{"compound": "In-Ga-Zn oxide (amorphous, 1:2:1 metal atomic ratio)", "system": "O atom (neighbours Zn at 1.93 Å (which has 4 O), Ga at 1.99 Å (5 O), In at 2.15 Å (5 O), In at 2.21 Å (4 O); 3.57 Å from the defect) at an O vacancy holding one H (charge 0; as H on metal; the missing O was bonded to 1 In and 2 Ga; nearest metals Ga at 1.9 Å, In at 2.6 Å, Ga at 2.7 Å, In at 3.0 Å and In at 3.6 Å)", "method": "DFT (r2SCAN)", "remark": "a learned potential made the glass; this form is never the stable one in HSE06", "net s spin on the atom (in its PAW sphere) [electrons]": 0.006, "net p spin on the atom (in its PAW sphere) [electrons]": 0.052}
{"compound": "In-Ga-Zn oxide (amorphous, 2:3:1 metal atomic ratio)", "system": "In atom (neighbours O at 2.10, 2.11, 2.13, 2.15, 2.26 and 2.29 Å; nearest metal Zn at 2.81 Å; 4.74 Å from the defect) at an O vacancy (charge +1; the missing O was bonded to 1 In, 1 Ga and 2 Zn; nearest metals Zn at 1.9 Å, Zn at 1.9 Å, Ga at 2.0 Å, In at 2.4 Å and In at 3.3 Å)", "method": "DFT (r2SCAN)", "remark": "a learned potential made the glass; the structure isn't a minimum in HSE06; this form is never the stable one in HSE06", "net s spin on the atom (in its PAW sphere) [electrons]": 0.002, "net p spin on the atom (in its PAW sphere) [electrons]": 0.001, "net d spin on the atom (in its PAW sphere) [electrons]": 0.001}
{"compound": "amorphous InGaZnO4", "system": "In atom (neighbours O at 2.14, 2.16, 2.24, 2.27, 2.32 and 2.35 Å; nearest metal Zn at 3.15 Å; 3.85 Å from the defect) at an O vacancy (charge +1; the missing O was bonded to 1 In and 3 Ga; nearest metals Ga at 2.0 Å, Ga at 2.3 Å, Ga at 2.4 Å, In at 2.5 Å and Ga at 3.7 Å)", "method": "HSE06 on r2SCAN geometries", "remark": "a learned potential made the glass; it may ionize in a larger cell; this form is never the stable one in HSE06", "net s spin on the atom (in its PAW sphere) [electrons]": 0.003, "net p spin on the atom (in its PAW sphere) [electrons]": 0.000, "net d spin on the atom (in its PAW sphere) [electrons]": 0.000}
{"compound": "In-Ga-Zn oxide (amorphous, 1:3:6 metal atomic ratio)", "system": "Ga atom (neighbours O at 1.82, 1.82 and 1.82 Å; nearest metal Zn at 2.97 Å; 1.83 Å from the defect) with the most spin in its sphere at an O vacancy (charge +1; the missing O was bonded to 1 Ga and 3 Zn; nearest metals Ga at 1.8 Å, Zn at 1.9 Å, Zn at 2.3 Å, Zn at 2.7 Å and Zn at 3.0 Å)", "method": "HSE06 on r2SCAN geometries", "remark": "a learned potential made the glass; this form is never the stable one in HSE06", "net s spin on the atom (in its PAW sphere) [electrons]": 0.058, "net p spin on the atom (in its PAW sphere) [electrons]": 0.089, "net d spin on the atom (in its PAW sphere) [electrons]": 0.013}